When Ge (Fd-3m) with B on 1.56% of the Ge sites (6.8×10²⁰ cm⁻³) (periodic array of neutral dopants, at the undoped r2SCAN lattice, no spin-orbit coupling, conduction band edge taken at L) is calculated with TASK on r²SCAN geometries (remark: not checked against measurements), the Fermi level below the valence band edge is 0.355 eV and the Fermi level below the conduction band edge is 1.103 eV.

When the reaction Mo(cht)(CO)3 → Mo(cht)(CO)2* + CO* (Mo(cht)(CO)3 = tricarbonyl(cycloheptatriene)molybdenum) on bare C54-TiSi2(001) (1.57 nm² cell) is calculated with RPBE//r²SCAN+rVV10 (remark: r2SCAN+rVV10 missed its lab check on barriers; a structure isn't fully relaxed; its electronic state is in doubt; other bonds change too; the slab has a lower form), the transition-state energy (relative to the separated reactants) is -0.39 eV.

When the reaction Cl* + H* → HCl(g) (recombinative desorption) at neighbouring atoms of two dimers in one row (Si-Cl and Si-H) on H-covered silicon (001) surface with 2×1 periodicity, apart from the reaction site, containing one P atom in the nearest like top-layer site not bonded to the reaction site (bare P (no H), cell area 2.36 nm²) is calculated with r²SCAN+rVV10, the Cl-H distance at the transition state (a bond that the reaction forms) is 1.36 Å, the Si-H distance at the transition state (a bond that the reaction breaks) is 2.18 Å, the Si-Cl distance at the transition state (a bond that the reaction breaks) is 3.30 Å and the lower bound on the transition state's imaginary frequency is 125 cm-1.

We ran B2GP-PLYP-D3(BJ)//ωB97X-D3(BJ) on the reaction ZrCl3(OCH2CF3)(g) + e⁻ → ZrCl3⁻(g) + OCH2CF3(g) (remark: not checked against measurements; a ground state's spin is unsure; spin-contaminated) and found that its thermochemical threshold energy at 0 K is 3.82 eV.

We ran r²SCAN on r²SCAN+rVV10 geometries on Hf in place of Al at the 180° domain wall on (10-10) in wurtzite AlN (the zigzag inversion boundary IDB*, at +2% biaxial strain across the polar axis, charge +1, one defect per 93 Å² of wall, wall moving held flat) (remark: not checked against measurements; uncorrected for its images' field, which can attract the wall) and found that its barrier for the wall to step through the defect (easier direction) is 2.291 eV, its barrier for the wall to step through the defect (harder direction) is 2.323 eV, its highest overall climb for the wall to pass the defect (easier direction) is 2.603 eV and its highest overall climb for the wall to pass the defect (harder direction) is 2.650 eV.

We ran PBE0-D3(BJ)/SMD//B3LYP-D4 on the wet-etch step in which HCl in water breaks the Ga-Sb bond of the GaSb cluster model GaCl2(H2O)-SbH2 (with 3 additional explicit waters, etchant as a preformed complex at 1 M, direct adduct-free alternative to the lowest pathway located) (remark: this method missed its lab check; the metal has fewer neighbors than in many solids, so may react far more easily than its film; the metal may hold too few waters; ωB97M-V's barriers on metals are below measured ones) and found that its Gibbs energy barrier at 25 °C (largest rise from the reactants or any minimum reached first) is 74.6 kJ/mol.

We ran rev-vdW-DF2 on the reaction Ni(dmap)* → Ni* + dmap* on Si-terminated NiSi2(111) (dmap: 1-dimethylamino-2-propoxide) (remark: this method missed its lab check; no saddle was found on the path) and found that its energy of the proposed path's top above the adsorbed reactant is 0.58 eV.

When C54 TiGe2 (Fddd, no. 70) (a shortest, b intermediate, c longest) is calculated with r²SCAN with spin–orbit coupling (remark: not checked against measurements), the Fermi surface area summed over both spins is 21.4 Å⁻², the mean Fermi velocity is 7.32 ×10⁵ m/s and the density of states at the Fermi level is 0.325 states/(eV atom).

We ran r²SCAN on a Si dangling bond (backed by two O and one Ge) with added OH near the interface of SiO2 on Ge(001) (1.1 Å into the amorphous SiO2 from interface 2) (remark: one site in one model; this method missed its lab check) and found that its O-H bond length (charge state 0) is 0.969 Å, its harmonic O-H stretch wavenumber (charge state 0) is 3632 cm-1, its anharmonic O-H stretch wavenumber (charge state 0) is 3402 cm-1, its harmonic O-D stretch wavenumber (charge state 0) is 2644 cm-1 and its anharmonic O-D stretch wavenumber (charge state 0) is 2523 cm-1.

When a surface Si atom (bonded to 4 N; 2.7 Å below the surface's top heavy atom; one of 9 alike) of β-Si3N4(0001) with 6.0 F and 6.0 NH per nm² is calculated with HSE06 ΔSCF on r²SCAN+rVV10 geometries (remark: its lab check passed, but had no case like this), the core-level Si 2p3/2 binding energy (from the vacuum level, calibrated to one measured line) is 106.97 eV.

When glide on (10-11) with slip vector 1/3[-12-10] in Sc (P6_3/mmc, no. 194) is calculated with PBEsol on r²SCAN geometries (remark: not checked against measurements), the unstable stacking fault energy (also relaxed sideways) is 530 mJ/m².

When a 4-atom Ru cluster on bare RuO2(110) (unreacted with the surface) is calculated with r²SCAN+rVV10 (remark: this method missed its lab check; the slab's magnetism may be an artefact), the energy of the heaped or upright form less the flat-lying form is 1.24 eV.

We ran r²SCAN + Boltzmann transport with a constant relaxation time on YRh3C (Pm-3m, no. 221) (r2SCAN lattice parameters and atomic positions) (remark: this method missed its lab check on Hall coefficients for a constant mean free path; the mean Hall coefficient's sign depends on the scattering that is assumed) and found that its ordinary weak-field Hall coefficient at 295 K (negative if electron-like) is 39.9 ×10⁻¹⁰ m³/C.

We ran HSE06 on r²SCAN geometries on an O atom (bonded to 2 In and 1 Ga; 3.62 Å from the defect) at interstitial H (charge +1; as a hydroxyl; nearest metals Zn at 2.2 Å, Zn at 2.6 Å, In at 2.6 Å, In at 2.7 Å and In at 2.8 Å) in amorphous 4:2:3 indium-gallium-zinc oxide (remark: such values missed their lab check; a learned potential made the glass) and found that its quadrupole coupling C_Q of ¹⁷O is 6.31 MHz.

When the reaction O-H* + Ru(acac)3 → O-Ru(acac)2* + Hacac (Ru(acac)3 = tris(acetylacetonato)ruthenium) on native oxide of molybdenum, modeled as amorphous MoO3 with 4.1 OH per nm² (1.46 nm² slab cell, gas phase at 10 Pa) is calculated with transition-state theory on r²SCAN+rVV10 (remark: this method missed its lab check on sticking probabilities; an upper limit; from a constrained structure, not a true saddle; one patch of a glass that a learned potential made; with estimated vibrations), the log10 of the reaction probability per collision (250 °C) is -2.9.

We ran ωB97M-V//ωB97X-D3(BJ) on the gas-phase dissociation SiH(NMe2) → SiH + NMe2 (remark: not checked against measurements) and found that its bond dissociation energy at 0 K is 4.10 eV.

We ran HSE06-D3(BJ)//r²SCAN+rVV10 on the reaction Ga (adatom) + Al (top layer) → Ga (top layer) + Al (adatom) (an adatom's exchange into the top layer) on clean (110)-oriented AlAs surface (surface supercell of 1.36 nm²) (remark: not checked against measurements) and found that its activation barrier is 1.48 eV and its reverse barrier is 0.86 eV.

We ran rev-vdW-DF2 on MoOCl3 (P2_1/c, no. 14) (remark: has imaginary modes; open d shells are described poorly without a U) and found that its volume is 23.3 Å³/atom.

We ran LAK on HfRhSi (Pnma, no. 62) (r²SCAN geometry, b < a < c setting) and found that its product ρλ of resistivity and mean free path (constant mean free path, along a) is 20.5 ×10⁻¹⁶ Ω m², its product ρλ of resistivity and mean free path (constant mean free path, along b) is 15.5 ×10⁻¹⁶ Ω m², its product ρλ of resistivity and mean free path (constant mean free path, along c) is 14.9 ×10⁻¹⁶ Ω m² and its product ρλ of resistivity and mean free path (constant mean free path, from the conductivity's mean over directions) is 16.6 ×10⁻¹⁶ Ω m².

When the gas-phase reaction Ga(OtBu) → Ga(OH) + Me2C=CH2 is calculated with CCSD(T)//PBE0-D3(BJ) (remark: not checked against measurements), the reaction enthalpy at 298 K is 58.4 kJ/mol.

When SrTiO3 (perovskite, 8 f.u. cell, 1 Sc in place of Ti, 1 F in place of O) (zero-stress geometry with Cm symmetry, lowest-energy atomic arrangement found, axes chosen so that a_pc ≤ b_pc ≤ c_pc) is calculated with PBEsol on r²SCAN+rVV10 geometries (remark: not checked against measurements), the mean Born effective charge of Sr along a is 2.53 e, the mean Born effective charge of Sr along b is 2.53 e, the mean Born effective charge of Sr along c is 2.57 e, the mean Born effective charge of Ti along a is 6.84 e, the mean Born effective charge of Ti along b is 6.84 e and the mean Born effective charge of Ti along c is 6.35 e.

We ran ωB97X-D3(BJ) on the transition structure for formation of WHCl4 and SiH3SiH2Cl via gas-phase ligand exchange of WCl5 with Si2H6 (on the doublet potential energy surface) and found that its W-Cl distance (breaking bond) is 2.50 Å, its W-Cl Mayer bond order (breaking bond) is 0.53, its Si-H distance (breaking bond) is 1.76 Å, its Si-H Mayer bond order (breaking bond) is 0.32, its W-H distance (forming bond) is 1.76 Å and its W-H Mayer bond order (forming bond) is 0.57.

When thermal ALD-Ir on Ir(211) (precursor: Ir(MeCp)(chd), reactant: H2O) (doses: 10 Pa for 2 s then 100 Pa for 10 s, with 5 s purges, chd: 1,3-cyclohexadiene) is calculated with a mean-field microkinetic model on rev-vdW-DF2 (worse than guessing on published processes) (remark: this model missed its lab check; every site acts as a step edge in the model; the precursor already loosens a ligand as it lands; the model has no sink for the precursor's carbon, so any that stays limits growth; rests on which adsorbates are assumed to crowd each other; the precursor may go on decomposing, so the real window may end far lower; the film may be impure; by-products leave only because the model's crowding weakens their binding; near this end, growth that counts as self-limited may still rise with the dose), the lowest temperature of the ALD window (scanned from 50 to 400 °C) is 275 °C.

We ran r²SCAN+rVV10 on the reaction [C4H6O2]H* + RuO4 → [C4H6O2]ORuO2(OH)* at a full inhibitor layer of butanoic acid (bound by nPrCOOH + OH* → C4H7O2* + H2O; 3.4 per nm²), less one molecule per cell, on amorphous SiO2 surface bearing 4.1 OH groups per nm² (supercell area of 1.45 nm²) (remark: one patch of a glass that a learned potential made; the slab has a lower form) and found that its Bader charge of the reacting C atom at the transition state is -0.10 e and its Bader charge of the reacting H atom at the transition state is 0.44 e.